cubic ZrO2 (111) slab model (space group P-43m, 5 cation layers, no substrate), at +3% biaxial strain, bare, held to its symmetry by r²SCAN on r²SCAN+rVV10 geometries (remark: not checked against measurements; keeps its phase only while its symmetry is held) => surface energy γ (mean of both faces, relative to the equally strained crystal) 1.38 J/m², formation energy from unstrained monoclinic (P21/c) bulk 564.9 meV per cation, ΔE_vac (P+ surface minus P− surface) 0.09 eV
free-standing HfO2 slab (parent phase: antipolar orthorhombic Pbca, orientation: (100), cation layers: 8), clean slab, indexed to a 10.0 × 5.2 × 5.0 Å bulk cell by PBEsol on r²SCAN+rVV10 geometries (remark: not checked against measurements) => surface energy γ (mean of both faces) 1.95 J/m², energy with respect to the bulk monoclinic (P21/c) phase 441.9 meV per cation, energy of the parent bulk crystal relative to the bulk monoclinic (P21/c) phase 42.3 meV per cation, magnitude of the vacuum-level offset between the two faces 0.00 eV
a free-standing (210) film of 3 cation layers cut from antipolar orthorhombic (Pbca) Hf0.5Zr0.5O2, indexed on a 10.0 × 5.2 × 5.1 Å cell, Hf and Zr in alternate planes, bare by HSE06 on r²SCAN+rVV10 geometries (remark: not checked against measurements; it may have no barrier to the lower form; only metastable) => surface energy γ (mean of both faces) 1.76 J/m², energy with respect to the bulk monoclinic (P21/c) phase 1403.6 meV per cation, magnitude of the vacuum-level offset between the two faces 0.01 eV